Computed values

With ensemble Monte Carlo (on r2SCAN's valleys corrected by HSE06, with an input set by hand), we obtain for BaHfN2 in P4/nmm (bands: hse06, direction: fastest, kelvin: 300, field: 100, length: 50, screening: 0.0295) (remark: with an input chosen by hand) a transient electron drift velocity averaged over the initial 50 nm at 100 kV/cm of 1.74 10⁷ cm/s and an electron drift mobility in the field direction from Monte Carlo simulation of 490 cm2/V·s.

Calculations on Cd2Zn2TeSe3 in C2 with DFT-r2SCAN yield a B_0 of 54 GPa.

Calculations on lakargiite (calcium zirconium trioxide) with DFT-r2SCAN yield a lattice contribution to the thermal conductivity along a at room temperature (Boltzmann transport, r2SCAN functional) of 3.98 W m-1 K-1, a b-axis lattice thermal conductivity at room temperature from the Boltzmann transport equation with r2SCAN of 4.58 W m-1 K-1, a c-axis lattice thermal conductivity at room temperature from the Boltzmann transport equation with r2SCAN of 4.45 W m-1 K-1, a phonon mean-free-path at a normalised accumulated thermal conductivity of 0.5 at room temperature (Peierls–Boltzmann equation, r²SCAN) of 25.5 nm, an isotope-pure κ_ph at room temperature, averaged over directions (BTE, r2SCAN) of 4.37 W m-1 K-1 and a four-phonon contribution to the total scattering rate of heat-carrying phonons at room temperature (BTE, r2SCAN) of 14.8 %. Experimentally, CaZrO3 (Pnma) has a thermal conductivity of 4.6 W/(m K) (commercial dielectric ceramic grade).

Calculations on iridium monosilicide in P213 with DFT-r2SCAN yield a formation enthalpy of -0.60 eV/atom. As measured, IrSi (Pnma) has a formation enthalpy of -134 kJ/mol (298 K).

Calculations on magnesium antimonate in P-31m with DFT-r2SCAN yield a modulus of elasticity in shear of 70 GPa and a Young's modulus of 178 GPa.

With strained cells' levels (r2SCAN, without spin-orbit coupling), we obtain for Sc2SeS2 in C2/m (temperature: 300, bands: hse06, carriers: holes, doping: 19) a hole deformation potential of 2.0 eV.

With Boltzmann equation in r2SCAN, we obtain for Zr3SnO8 in P1 (temperature: 300, grain: 20) an orientation-averaged phonon thermal conductivity at room temperature from r²SCAN Boltzmann transport calculations of 6.75 W m-1 K-1, a lowest directional κ_L at room temperature (r2SCAN, phonon BTE) of 6.09 W m-1 K-1, a r2SCAN Boltzmann-transport lattice thermal conductivity anisotropy (highest/lowest direction) at room temperature of 1.24, an average phonon linewidth-to-frequency ratio at room temperature from the Boltzmann transport equation with r2SCAN of 1.82 %, a relative coherence contribution to the lattice thermal conductivity at room temperature (BTE, r2SCAN) of 6.16 % and an average lattice thermal conductivity at room temperature for a grain size of 20 nm (r2SCAN) of 3.14 W m-1 K-1.

Calculations on AgCdCr4Se8 in F-43m with DFT-r2SCAN yield a mean atomic volume of 22.2 Å³/atom.